Crystal; Space group; System; Theory; Result
YPt2Ni3; No. 191; neutral point defect Ni_Pt, 36-atom cell; PBEsol; "electronic DOS in a window of about ±0.4 eV centered on the Fermi energy 1.083 states/eV per atom; spin polarization near EF -12.99 %; maximum local spin moment 0.261 μ_B"
Zr2SeTe2S; Cm; -; rVV10; "electronic DOS in a window of about ±0.4 eV centered on the Fermi energy 0.225 states/eV per atom; isotropic shear modulus μ (Hill approximation) 18.35 GPa; E_Hill 45.72 GPa; highest Γ-point phonon frequency of the simulation cell 286.5 cm-1; energy of mixing ΔE_mix (reference states: Zr2SeTe3 and Zr2SeS3, both in space group Pm) 2.099 meV per atom; Voigt-Reuss-Hill Poisson ratio ν_VRH 0.246"
A15 Cr; -; point defect Na_Cr (12-fold site), 1 in 32; r2SCAN; electronic DOS in a window of about ±0.4 eV centered on the Fermi energy 0.832 states/eV per atom
Ti2TaNbC2; No. 156; -; r2SCAN+D3(BJ)+SOC; electronic DOS in a window of about ±0.4 eV centered on the Fermi energy 0.654 states/eV per atom
Ta2NbGa2; No. 127; point defect W_Ta, 1 in 12; HSE06; electronic DOS in a window of about ±0.4 eV centered on the Fermi energy 0.268 states/eV per atom
Sr3Cr2O8; No. 166; neutral point defect V_Sr (10-fold site), 26-atom cell; HLE17; "electronic DOS in a window of about ±0.4 eV centered on the Fermi energy 0.391 states/eV per atom; spin polarization near EF 63.17 %; total magnetic moment per cell 2 μ_B; maximum local spin moment 1.275 μ_B"
Cu2Co8Ni; No. 12; -; HSE03; "electronic DOS in a window of about ±0.4 eV centered on the Fermi energy 0.374 states/eV per atom; spin polarization near EF -42.22 %; maximum local spin moment 2.109 μ_B"
Y3AgIn5; No. 157; neutral point defect V_In (12-fold site), 27-atom cell; PBEsol; electronic DOS in a window of about ±0.4 eV centered on the Fermi energy 0.449 states/eV per atom
Hf6ZrN7; No. 12; neutral point defect H_i, 42-atom cell; r2SCAN+SOC; electronic DOS in a window of about ±0.4 eV centered on the Fermi energy 0.289 states/eV per atom
Ca2AuGe2; No. 12; point defect Ta_Ca (11-fold site), 1 in 12; BEEF-vdW; electronic DOS in a window of about ±0.4 eV centered on the Fermi energy 0.312 states/eV per atom
Ti3W3Al2; No. 155; -; PBEsol; electronic DOS in a window of about ±0.4 eV centered on the Fermi energy 1.049 states/eV per atom
A15 Mo3Sn; -; point defect Hf_Mo, 1 in 24; rev-vdW-DF2; electronic DOS in a window of about ±0.4 eV centered on the Fermi energy 0.552 states/eV per atom
Cu4InSn2Bi; Pmm2; -; vdW-DF-cx; electronic DOS in a window of about ±0.4 eV centered on the Fermi energy 0.341 states/eV per atom
CaHfCu4Al2; No. 187; -; GAM; electronic DOS in a window of about ±0.4 eV centered on the Fermi energy 0.438 states/eV per atom
CaYNi2As2; No. 194; neutral point defect Y_Ca, 36-atom cell; r2SCAN+rVV10; electronic DOS in a window of about ±0.4 eV centered on the Fermi energy 0.475 states/eV per atom
YZrCo2; P4/mmm; Hf substituting for Zr, 1 in 8; r2SCAN; "electronic DOS in a window of about ±0.4 eV centered on the Fermi energy 0.472 states/eV per atom; spin polarization near EF 35.67 %; total magnetic moment per cell 10.9 μ_B; maximum local spin moment 1.339 μ_B"
Hf4Cu4Ge2Si2BiSb3; No. 42; -; LDA; electronic DOS in a window of about ±0.4 eV centered on the Fermi energy 0.267 states/eV per atom
Ni8Cu; No. 139; neutral point defect V_Ni (next to 1 Cu and 11 Ni), 27-atom cell; r2SCAN; "electronic DOS in a window of about ±0.4 eV centered on the Fermi energy 1.123 states/eV per atom; spin polarization near EF -73.21 %; total magnetic moment per cell 16.77 μ_B; maximum local spin moment 0.816 μ_B"
TiVInC; P-3m1; -; r2SCAN+D3(BJ); electronic DOS in a window of about ±0.4 eV centered on the Fermi energy 0.503 states/eV per atom
Ti6Al2P; P-62m; neutral Al-on-Ti antisite (14-fold site), 54-atom cell; HISS; electronic DOS in a window of about ±0.4 eV centered on the Fermi energy 0.500 states/eV per atom
Sr2Au4ZnGe3; No. 115; -; LDA; electronic DOS in a window of about ±0.4 eV centered on the Fermi energy 0.397 states/eV per atom
AgCu9; No. 65; neutral point defect V_Cu (site 3 of 5), 50-atom cell; r2SCAN; electronic DOS in a window of about ±0.4 eV centered on the Fermi energy 0.273 states/eV per atom
Mn2Al5; No. 166; neutral point defect V_Al (14-fold site), 28-atom cell; MGGAC; electronic DOS in a window of about ±0.4 eV centered on the Fermi energy 0.583 states/eV per atom
TiWB2; No. 38; neutral point defect W_Ti, 28-atom cell; MS-B86bl; electronic DOS in a window of about ±0.4 eV centered on the Fermi energy 0.266 states/eV per atom